Formula	Symmetry	Case	Functional	Remark	Result	experiment
baddeleyite-type HfO$_{2}$	-	molybdenum at the hafnium position (MoHf), net spin moment: 0 μB for charge +2, 1 μB for charge +1	HSE06	the host also self-traps holes; such energies were too low in their lab check	E$_{em}$^vert (h⁺ capture, initial q = +1) 1.03 eV; vertical photoionisation energy for hole release from charge state +2 2.90 eV	-
one Rh atom on suspended graphene with a H-saturated double vacancy, each of its 4 edge atoms bearing one H	-	-	RPBE on r²SCAN+rVV10 geometries	the same calculation in r2SCAN+rVV10 missed its lab check	adsorption energy at the most stable site, relative to the isolated atom (positive = bound) 2.28 eV; saddle-point energy for permeation relative to the free atom -1.43 eV; lowest-energy-site energy with respect to an adatom on the pristine monolayer -1.38 eV; energy of the penetration transition state referenced to the adatom on the pristine sheet -0.52 eV	-
Al_6/NH-TiN(111) (full NH layer on the next N sites)	-	unreacted adsorbed state	PBEsol	the same calculation in r2SCAN+rVV10 missed its lab check; an idealized termination	energy of the heaped or upright form less the flat-lying form -1.60 eV	-
gaseous LuOCl	-	name: chlorooxolutetium	ωB97M-V//ωB97X-D3(BJ)	not checked against measurements	vertical ionization potential 9.17 eV; adiabatic ionization energy 8.66 eV; vertical electron affinity (VEA) 1.52 eV; adiabatic electron affinity (EA_a) 1.63 eV; VDE of the anion 1.69 eV	-
gaseous MoCp(NH2)	-	name: amido(cyclopentadienyl)molybdenum	r²SCAN-D4//ωB97X-D3(BJ)	-	ΔE$_{el}$(triplet → quintet) 0.18 eV	-
4H-SiC	-	boron-fluorine pair ($\mathrm{B_{C}}$–$\mathrm{F_{i}}$), 4H polytype, charge 0, on the C site with 4 Si at 1.89 Å, atom: B with 1 F at 1.48 Å and 3 Si at 1.90 to 1.92 Å, part of the defect	HSE06 ΔSCF on r²SCAN geometries	such values missed their lab check, which had only other elements	B 1s core-level shift with respect to B_Si in the -1 charge state -1.74 eV	-
aqueous reaction SiF3(Si(SiH3)3) + H2O2 → SiF3(OSi(SiH3)3) + H2O	-	solutes in molecular (undissociated) form, 1 M in pure water, implicit solvation only	r²SCAN-D4/SMD//B3LYP-D4	checked against only a few measurements	ΔG$_{rxn}$ at 25 °C -489.0 kJ mol⁻¹	-
reactant complex of the gas-phase protolysis WH2Cp2 + HCl → WH2CpCl + CpH	-	multiplicity = 1	ωB97M-V//ωB97X-D3(BJ)	not checked against measurements	298 K enthalpy referenced to the isolated reactants -33.5 kJ mol⁻¹	-
Ta	Im-3m	(210) surface, unreconstructed, vicinal to (110)	RPBE on rescaled PBEsol geometries	not checked against measurements	work function Φ 3.95 eV	Ta (Im-3m): work function 4.15 eV (polycrystal, preferred literature value)
Be-doped Al$_{0.67}$Sc$_{0.33}$N in the planar-constrained layered hexagonal phase (18.8% cation substitution, compensating vacancies at 6.25% of N sites)	-	cell and ions relaxed to zero stress, single Al$_{23}$Sc$_{16}$Be$_{9}$N$_{45}$ SQS cell	LDA	not checked against measurements	a lattice parameter 3.381 Å; lattice parameter c 4.190 Å	-
a-InGaZnO$_{4}$ at a low density of 5.24 g/cm³	-	Zn atom (with a share of the trapped electrons; neighbours O at 1.95 and 2.27 Å; H at 1.75 Å; nearest metal Ga at 2.32 Å; 1.75 Å from the defect) at an O vacancy holding one H (charge -1; as H on metal; the missing O was bonded to 1 In and 2 Zn; nearest metals Zn at 1.9 Å, In at 2.4 Å, Zn at 2.8 Å, Ga at 3.2 Å and Ga at 3.4 Å)	HSE06 on r²SCAN geometries	such values missed their lab check; a learned potential made the glass; metals trap two of the electrons, and in HSE06 such forms are almost never as stable as charge +1; the sign means little, as η is near 1	zinc-67 quadrupolar coupling C_Q 34.5 MHz; EFG asymmetry parameter η 0.98	-
freestanding (100)-oriented film of rocksalt MgO (Fm-3m, 8 cation layers thick)	-	2×2 in-plane cell, NH takes the place of 2 of the oxygen atoms per 35 Å² of each surface	one-shot HSE06 on r²SCAN+rVV10 orbitals and geometries	not checked against measurements; sensitive to the arrangement of H; the k-mesh can miss a band edge	ionisation energy I (mean of top and bottom faces) 4.99 eV; average electron affinity (EA) of the top and bottom surfaces 1.00 eV; calculated VBM–CBM gap (counting any surface states) 3.99 eV	-
amorphous Ta$_{2}$O$_{5}$ surface bearing 4.7 OH groups per nm²	-	reaction C4H9S* → C4H8 + S* + H* at a full inhibitor layer of butanethiol (bound by BuSH + OH* → C4H9S* + H2O; 3.1 per nm²), slab cell with a surface area of 1.27 nm²	transition-state theory on rev-vdW-DF2//r²SCAN+rVV10	r2SCAN+rVV10 missed its lab check on layers' densities and losses; one patch of a glass that a learned potential made; the slab has a lower form	base-10 logarithm of the per-site net rate in s⁻¹ at 150 °C, assuming no competing reactions -6.9; base-10 logarithm of the per-site net rate in s⁻¹ at 250 °C, assuming no competing reactions -3.1; base-10 logarithm of the per-site net rate in s⁻¹ at 350 °C, assuming no competing reactions -0.4; base-10 logarithm of the per-site net rate in s⁻¹ at 450 °C, assuming no competing reactions 1.4	-
non-crystalline In-Zn oxide of metal composition In:Zn = 1:5	-	O atom (of those within 4 Å) whose 1s level changes most at an O vacancy holding one H (charge -1; with two electrons trapped on metals)	LAK on r²SCAN geometries	such values missed their lab check; a learned potential made the glass; most sites may ionize in a larger cell; most sites are probably less stable than at charge +1	site-averaged magnitude of C_Q for ¹⁷O (5 sites) 1.92 MHz; 5-site minimum of the magnitude of C_Q = eQV_zz/h for O-17 0.90 MHz; largest absolute ¹⁷O quadrupole coupling constant C_Q among 5 sites 3.20 MHz; 1σ spread in the magnitude of C_Q(¹⁷O) across 5 sites 0.87 MHz	-
dimerized Si(100) (2×1) fully covered by OH/H pairs, one per dimer, with the OH groups in line along one side of the row	-	C atom (in a molecule with no bond to the surface; bonded to 3 H and C; one of 2 alike) of intact adsorbed iPrOH, surface coverage 0.85 nm⁻²	r²SCAN ΔSCF on r²SCAN+rVV10 geometries	not checked against measurements	core-level C 1s binding-energy shift (relative to C bonded to 3 H and C in gaseous iPrOH) -1.36 eV; initial-state part of the C 1s shift (relative to C bonded to 3 H and C in gaseous iPrOH) -0.12 eV; final-state (screening) part of the C 1s shift (relative to C bonded to 3 H and C in gaseous iPrOH) -1.24 eV	-
bare Mo(110)	-	reaction benzaldehyde → C7H5O* + H* (by C-H scission), 1.12 nm² cell	r²SCAN+rVV10	this method missed its lab check on barriers	E$_{a}$ from the adsorbed state 0.72 eV; apparent activation energy relative to the separated reactants -3.97 eV	-
gaseous InBr3(py)⁺	-	doublet, cation of: tribromo(pyridine)indium	ωB97X-D3(BJ)	-	ZPE 2.571 eV	-
surface-bound Al(C$_{2}$H$_{5}$)F on aluminum-terminated Al$_{3}$Ti(110)	-	-	rev-vdW-DF2	-	net Bader charge of the adsorbate -0.55 e; ΔΦ$_{ads}$ at an area of 1.4 nm² per adsorbate -0.03 eV; maximum harmonic vibrational wavenumber of the adsorbate 2970 cm-1	-
α-Al2O3	R-3c	Br on O's site, net spin 1 μB at charge +4 and 2 μB at charge +3, in a metastable form at charge +3	HISS	it has rearranged away from the named sites; one charge is never the lowest (negative U); the spin is unsure; an unsure charge correction; such values missed their lab check	E(q = +4, R$_{eq}$ of q = +3) − E(q = +4, R$_{eq}$ of q = +4) 2.48 eV; Huang–Rhys factor for lattice relaxation after the charge-state change +3 → +4, evaluated in charge state +4 45; 1D effective phonon energy ħΩ, charge +4, +4/+3 CCD 50 meV; E(q = +3, R$_{eq}$ of q = +4) − E(q = +3, R$_{eq}$ of q = +3) 2.47 eV; Huang–Rhys factor for lattice relaxation after the charge-state change +4 → +3, evaluated in charge state +3 75; 1D effective phonon energy ħΩ, charge +3, +4/+3 CCD 29 meV	-
reaction Co(tmeda)Cl2(g) + 6 SiH3Cl(g) → CoSi2(s) + tmeda(g) + 4 SiCl2(g) + 9 H2(g)	-	tmeda: tetramethylethylenediamine	rev-vdW-DF2	this method missed its lab check, putting depositions too far uphill	reaction energy from total electronic energies 2.54 eV; Gibbs free energy of reaction at 200 °C and 1 bar partial pressure of each gas -2.03 eV; Gibbs free energy of reaction at 300 °C and 1 bar partial pressure of each gas -2.86 eV; Gibbs free energy of reaction at 400 °C and 1 bar partial pressure of each gas -3.71 eV	-
gas-phase reaction SiMe4 + NH3 → SiMe3(NH2) + CH4	-	-	transition-state theory on ωB97M(2)//PBE0-D3(BJ)	not checked against measurements; the barrier from the reactants' complex may be much higher	log10(k′/s⁻¹), with k′ the pseudo-first-order rate constant at 100 Pa co-reactant and 200 °C -21.3; log10(k′/s⁻¹), with k′ the pseudo-first-order rate constant at 100 Pa co-reactant and 300 °C -16.9; log10(k′/s⁻¹), with k′ the pseudo-first-order rate constant at 100 Pa co-reactant and 400 °C -13.8	-
gas-phase reaction Sc(tBu)Cl2 → ScCl2 + tBu	-	-	a collision-limit estimate on PBE0-D3(BJ)	not checked against measurements	upper-bound log10 k(p→∞) at 200 °C, with k in s⁻¹ -7.3; upper-bound log10 k(p→∞) at 300 °C, with k in s⁻¹ -2.7; upper-bound log10 k(p→∞) at 400 °C, with k in s⁻¹ 0.6	-
single oxygen vacancy with an added NH unit near the amorphous HfO$_{2}$/amorphous InGaZn$_{4}$O$_{7}$ heterointerface	-	a-InGaZn$_{4}$O$_{7}$ side of interface 1, d = 0.6 Å	HSE06	one site in one model; the passivant doesn't stay bonded at the defect; this method missed its lab check	(+3/0) charge transition level above the a-InGaZn$_{4}$O$_{7}$ VBM 1.43 eV	-
AlMe3 adsorbed on α-cristobalite SiO2(101) with 4.9 Si-CH3 per nm²	-	associative (non-dissociative) adsorption at 0.61 nm⁻²	RPBE-D3//r²SCAN+rVV10	not checked against measurements; counts from the monomer, though the vapour can be largely dimers	adsorption energy, negative when adsorption is favourable -0.41 eV	-
reaction InCl$_{3}$(g) → InCl$_{2}$(g) + Cl(g)	-	-	CCSD(T)//ωB97X-D3(BJ)	not checked against measurements	0 K bond dissociation energy 3.68 eV	-
pair of neutral Li and K atoms in vacuum	-	lowest unrestricted SCF solution located	scalar-relativistic r²SCAN	-	net number of unpaired spins at a separation of 1.2 Å 0.00; net number of unpaired spins at a separation of 1.3 Å 0.00; net number of unpaired spins at a separation of 1.4 Å 0.00; net number of unpaired spins at a separation of 1.5 Å 0.00; net number of unpaired spins at a separation of 1.6 Å 0.00; net number of unpaired spins at a separation of 1.8 Å 0.00	-
clean ruthenium (0001) surface	-	reaction SiMe3(NMe2) → C5H14NSi* + H* (by C-H scission; SiMe3(NMe2) = (dimethylamino)trimethylsilane), slab cell with a surface area of 1.01 nm²	rev-vdW-DF2//r²SCAN+rVV10	r2SCAN+rVV10 missed its lab check on barriers	E$_{a}$ from the adsorbed state 0.34 eV; apparent activation energy relative to the separated reactants -0.77 eV	-
Si$_{3}$N$_{4}$ layer on the (001) surface of silicon	-	Si atom (bonded to 4 N at 1.72 to 1.88 Å; 2.3 Å from the defect's centre; 3.6 Å into the amorphous Si3N4 from the interface) at interstitial H (charge +1; 1.5 Å into the amorphous Si3N4 from the interface) in a stack	r²SCAN ΔSCF on HSE06 geometries	atoms' shifts narrowly missed their lab check; one small model of the interface; the frozen core made Si's shifts 12% too large in test molecules; includes this model's interface dipole	binding-energy shift of the Si 2p photoemission line from its mean position in the defect-free Si interior 3.81 eV	-
non-crystalline In-Ga oxide of metal composition In:Ga = 1:1	-	O atom (bonded to 3 In and 1 Ga at 1.84 to 2.30 Å), defect-free, melt-quenched sample 3	HSE06 on r²SCAN geometries	such values missed their lab check; a learned potential made the glass	nuclear quadrupole coupling constant C_Q of ¹⁷O -2.18 MHz	-
non-crystalline Ga-Zn oxide of metal composition Ga:Zn = 1:2	-	Ga atom (neighbours O at 1.81, 1.84, 1.90 and 1.95 Å; nearest metal Zn at 2.79 Å; 4.5 Å from the defect) at an O vacancy holding one H (charge 0; as H on metal; the missing O was bonded to 1 Ga and 3 Zn; nearest metals Ga at 1.8 Å, Zn at 2.1 Å, Zn at 2.2 Å, Zn at 3.0 Å and Ga at 3.3 Å)	r2SCAN	not checked against measurements; a learned potential made the glass; this method's Ga and In couplings were 30 to 70% too small in two measured radicals; the isotropic part lacks core polarization; this form is never the stable one in HSE06	Ga-69 isotropic HFCC 48.1 MHz; smallest-magnitude principal value of the ⁶⁹Ga hyperfine tensor 46.4 MHz; principal ⁶⁹Ga HFCC (middle in magnitude) 46.7 MHz; largest-magnitude principal component of the gallium-69 hyperfine interaction 51.1 MHz	-
a shorted capacitor of tetragonal (P4mm) BaTiO3 (001) between Ir-ended IrAl(001) electrodes	-	16 cation planes thick, ending in TiO2 below and BaO above, CsCl-type IrAl strained to fit the film, abrupt single-domain model, at the bottom electrode	r²SCAN+rVV10	this method missed its lab check; the electrode is strained by up to 6.2%; carriers spilled into the film in r2SCAN+rVV10, so barriers and fields reflect a pinned band edge, not the interface; includes any change in the interface's bonding	change in electron Schottky barrier height on polarization reversal (P away from minus toward the electrode) 0.49 eV; n-type SBH difference between polarization states (away from minus toward the electrode, scaled to large film thickness) 0.47 eV; effective interfacial screening length 0.061 Å	-
gas-phase reaction ZrCl3(OSiH3) → ZrCl2(OSiH3) + Cl	-	-	a collision-limit estimate on CCSD(T)//PBE0-D3(BJ)	not checked against measurements	upper-bound log10 k(p→∞) at 200 °C, with k in s⁻¹ -34.7; upper-bound log10 k(p→∞) at 300 °C, with k in s⁻¹ -25.5; upper-bound log10 k(p→∞) at 400 °C, with k in s⁻¹ -19.0	-